L21 Ni2VAl | RPBE (remark: not checked against measurements; the lattice has imaginary phonons at 295 K in one or more functionals) | resistivity–mean free path product, constant-λ approximation 11.0 ×10⁻¹⁶ Ω m²
C15 LaOs2, at the r2SCAN equilibrium geometry | LAK | resistivity–mean free path product, constant-λ approximation 10.6 ×10⁻¹⁶ Ω m²
Ir2ZnB2 (I4/mmm), r2SCAN structure | r²SCAN | ρλ along the a axis at constant λ 26.6 ×10⁻¹⁶ Ω m² | ρ₀λ product along c (constant mean free path approximation) 134 ×10⁻¹⁶ Ω m² | resistivity scaling figure of merit ρλ (constant-λ approximation, from orientation-averaged σ) 36.3 ×10⁻¹⁶ Ω m²
FeB-type YPt, r2SCAN-relaxed structure, b < c < a | LAK | ρλ along the a axis at constant λ 14.6 ×10⁻¹⁶ Ω m² | ρλ along the b axis at constant λ 13.7 ×10⁻¹⁶ Ω m² | ρ₀λ product along c (constant mean free path approximation) 24.4 ×10⁻¹⁶ Ω m² | resistivity scaling figure of merit ρλ (constant-λ approximation, from orientation-averaged σ) 16.4 ×10⁻¹⁶ Ω m²